Calculated properties

orthorhombic Ca2O5Ru (space group P2_12_12_1, orthorhombic) was studied in HSE06, where its V/N equals 12.5 Å^3/atom. Within r2SCAN, monoclinic MoN3Na3 (space group C2/m, monoclinic) is found to have a V/N of 15.1 Å^3/atom. monoclinic Ba3InSb4Sc (space group Cc, monoclinic) was studied in r2SCAN, where its V/N equals 38.9 Å^3/atom. monoclinic BeCrMnO4 (space group P2_1/c, monoclinic) was studied in r2SCAN+U, where its V/N equals 9.3 Å^3/atom.